Task: estimate the RPBE//r2SCAN+rVV10 result for the ligand transfer F* + Si(CH3)4 → CH3* + SiF(CH3)3, which hands CH3 to a top Al atom (originally bonded to 5 F) on amorphous AlF3 (1.39 nm² cell) (remark: not checked against measurements; one site of one small amorphous model).
Answer: E_ads of the reactant prior to reaction (more negative = stronger binding) 0.00 eV, reaction energy at infinite separation of both reactants and products 0.23 eV, final-state energy before desorption, relative to the separated reactants 0.74 eV and desorption energy of the volatile product -0.51 eV

Q: What does HSE06 on r2SCAN geometries give for an O atom (bonded to 3 In and 1 Zn; 3.84 Å from the defect) at an O vacancy (charge 0; the missing O was bonded to 1 In, 1 Ga and 1 Zn; nearest metals Zn at 1.7 Å, In at 1.7 Å, Ga at 2.8 Å, In at 3.1 Å and Ga at 3.3 Å) in amorphous InGaZnO4 with a low mass density of 5.24 g cm⁻³ (remark: such values missed their lab check; a learned potential made the glass)?
A: The NQCC C_Q for ¹⁷O is 2.48 MHz.

Q: What does ωB97M-V/SMD//B3LYP-D4 give for Si-O bond breaking by HF2⁻ in the water-solvated Si(CH3)(OH)2-OH cluster model of a low-permittivity organosilicate (explicit solvation by 3 further H2O, 1 mol dm⁻³ etchant, by an associative mechanism) (remark: this method missed its lab check)?
A: The G(reactant complex) − G(separated reactants) at 25 °C is 9.4 kJ/mol, the ΔG‡(TS1) vs. separated reactants (Si–F formation + H transfer, 25 °C) is 63.6 kJ/mol, the relative Gibbs energy of intermediate 1 (adduct, 25 °C, separated reactants = 0) is 42.9 kJ/mol, the Gibbs free energy change from the isolated reactants to the second transition state (involving 2 H transfers) at 25 °C is 54.4 kJ/mol, the relative free energy at 25 °C of the adduct formed as the second intermediate, with the sum of the isolated reactants set to zero is 39.5 kJ/mol and the Gibbs free energy change for forming the third intermediate (adduct) from the isolated reactants at 25 °C is 37.0 kJ/mol.

Task: estimate the r2SCAN+rVV10 result for a single Au atom adsorbed on TiN(111) with a monolayer of NH in the positions the next N layer would occupy (remark: an idealized termination).
Answer: shortest adatom–H bond length at the saddle point of the hop with the lowest activation energy 2.07 Å, transition-state height above the clean surface's topmost atom, for the lowest-barrier hop 1.71 Å, Bader charge at the transition state for the most favourable hop -0.56 e and magnitude of the adatom's Hirshfeld magnetic moment (spin only) at the easiest hop's transition state 0.00 μ_B

Q: What does r2SCAN+rVV10 give for a T-phase (P42/nmc) ZrO2 (100) film with 8 layers of metal ions and vacuum on both sides (H2O adsorbed on both surfaces at 5 per 37 Å² each, indexed to lattice parameters 3.6, 3.6 and 5.2 Å) (remark: not checked against measurements)?
A: The excess energy over the bulk monoclinic (P21/c) polymorph and free H2O molecules at 0 K is -169.5 meV per cation and the parent-crystal ΔE vs. bulk monoclinic (P21/c) is 60.9 meV per cation.

Task: estimate the r2SCAN+rVV10 result for Hf(MeCp)2Me(OMe) adsorbed on β-Si3N4(0001) with 6.0 F and 6.0 NH per nm² (non-dissociative adsorption, θ = 0.67 nm⁻²) (remark: not checked against measurements).
Answer: ΔE_ads (negative means binding) -0.77 eV

Task: estimate the PBEsol ΔSCF on r2SCAN+rVV10 geometries result for a Si atom (in CH3Cl2Si; bonded to C and 2 Cl, and to Co of the surface) of reacted SiMeCl3 (split into CH3Cl2Si (on Co and Si) and Cl (on Co and Si)) on clean Si-Co-Si trilayer-terminated CoSi2(111) (surface coverage 0.91 nm⁻²) (remark: its lab check passed, but had no case like this; other products may be lower).
Answer: Si 2p3/2 core-level binding energy relative to EF (calibrated against one experimental peak) 101.05 eV and Si 2p3/2 chemical shift referenced to the substrate's own Si 2p3/2 line 1.47 eV

Task: estimate the PBEsol on r2SCAN+rVV10 geometries result for a free-standing (-111) film of 6 cation layers cut from monoclinic (P21/c) HfO2 (bare, doped with 1 La for Hf and 1 interstitial H per 44 Å² cell, dopants in the second cation layer) (remark: the same calculation in r2SCAN+rVV10 missed its lab check).
Answer: relative energy of La at this site vs. the film center (negative if more stable here) -0.085 eV per La

Q: What does HSE06 hybrid DFT give for wz-AlN:Zn,Mo with 12.5% Zn and 4.17% Mo as percentages of all cation sites (unstressed, disorder represented by a single Al40Zn6Mo2N48 quasirandom cell)?
A: The c-axis longitudinal speed of sound under open-circuit conditions is 9.55 km s⁻¹.

Q: What does HSE06 ΔSCF on r2SCAN+rVV10 geometries give for a Hf atom (in C2H8HfInO3; bonded to 3 O, and to 2 O of the surface) of the adsorbed product of the step Hf-O-H* + InMe3 → Hf-O-InMe2* + CH4 (earlier: HfCl4 binds at O-H and loses Cl as HCl, then H2O replaces the grafted group's Cl with OH, releasing HCl (three times)) on α-cristobalite SiO2 (101) with silanol number αOH = 4.9 nm⁻² (single silanols) (surface coverage 0.61 nm⁻²) (remark: not checked against measurements; the product may have lower forms; less sure for a transition metal in a compound)?
A: The Hf 4f7/2 XPS peak shift in binding energy, referenced to Hf with 4 bonded Cl neighbours in HfCl4 vapour is -1.79 eV.

Task: estimate the transition-state theory on optB88-vdW//r2SCAN+rVV10 (no better than guessing on published processes) result for the initial uptake of bis(ethylcyclopentadienyl)ruthenium after the inhibitor (dimethylamino)trimethylsilane (100 Pa; a layer with a one-molecule gap in each cell wherever it stays, which leaves SiOCH with none) on Cu2O(100) model of Cu native oxide (5.6 bridging OH nm⁻²) compared with the methylated amorphous SiO2 model of SiOCH (2.8 Si-CH3 nm⁻², 1.4 OH nm⁻²) (p_precursor = 10 Pa) (remark: r2SCAN+rVV10 missed its lab check on sticking probabilities; first steps on ideal surfaces, not a film's selectivity; one patch of a glass that a learned potential made; the limits are for a further step that takes 1 s or no time; the slab may have a lower form; this approach missed its lab check on selectivity; uptake on SiOCH may be too high; uptake on oxidised Cu is rough).
Answer: lower limit of log10 of the uptake rate on oxidized Cu over that on SiOCH at 150 °C 0.7 and upper limit of lg(R_Cu,ox/R_SiOCH) at T = 150 °C 4.4

Q: What does scalar-relativistic r2SCAN give for an isolated neutral Ru–Cd atom pair (most stable electronic state found within the spin-unrestricted approach) (remark: spin-contaminated, so the true ground state's may differ)?
A: The net unpaired electron count at an internuclear distance of 1.2 Å is 0.00.

Q: What does PBEsol ΔSCF on r2SCAN+rVV10 geometries give for a surface Al atom (bonded to 5 O; 1.5 Å below the adsorbate-free surface's top heavy atom) beside intact adsorbed MoF6 on bare, unpassivated (0001) surface of the α polymorph of Al2O3 (surface coverage 0.73 nm⁻²) (remark: its lab check passed, but had no case like this; partly dissociated, with a bond stretched by over 18%; at best metastable, as a reacted form is lower; a bond of the surface opens)?
A: The Al 2p3/2 chemical shift referenced to the substrate's own Al 2p3/2 line is 0.23 eV.

Task: estimate the LAK with a full core hole on r2SCAN geometries result for an O atom (neighbours In at 2.00 Å (which has 4 O), In at 2.04 Å (5 O)) in a-InGaO (In:Ga = 1:1) (quenched structure 4, no defects, broadening of 1 eV, energy axis shifted so the ZnO peak matches experiment) (remark: such values missed their lab check; a learned potential made the glass).
Answer: E_onset (O K-edge, σ = 0.25 Mb) 529.88 eV, O K-edge absorption centroid position in the 528–548 eV window 538.21 eV, energy position of peak 1 of 5 in the O K-edge X-ray absorption near-edge structure 532.2 eV, E_peak (O K-edge XAS, 2nd of 5 peaks) 533.9 eV, photon energy at the 3rd of 5 O K-edge absorption maxima 536.1 eV and O K-edge NEXAFS peak position (4th of 5) 538.8 eV

Q: What does DFT (PBEsol) give for the band of the Hf-O stretch of OH bonded to two Hf (mixed with the skeletal bend at Hf bonded to three Cl and three O; one mode per cell) at the reacting site before the step O-HfCl3* + H2O → O-HfCl2(OH)* + HCl (earlier: HfCl4 binds at O-H and loses Cl as HCl) on hydroxylated monoclinic HfO2(-111), with 2.3 terminal OH and 2.3 bridging OH per nm² (1.3 nm² cell) (remark: not checked against measurements; less sure, as it couples to atoms that were held; rough, from few k-points)?
A: The infrared band strength per cell, summed over the two in-plane axes is 130 km/mol.

Task: estimate the rev-vdW-DF2 on r2SCAN+rVV10 geometries result for single Mn atom on a pristine 2D GaSe sheet, one monolayer thick and freestanding (remark: the same calculation in r2SCAN+rVV10 missed its lab check).
Answer: binding energy at the most stable site, relative to the free atom (positive = bound) 1.82 eV and transition-state energy for penetration relative to the free atom -0.62 eV